First-principles data

According to HSE06 hybrid DFT, orthorhombic PaNS in Pnma has a theoretical minimum direct band gap of 1.44 eV.